First-principles data

[r2SCAN] Cs2WO6Se(012) slab (space group No. 62): surface energy per unit area = 0.3 J/m^2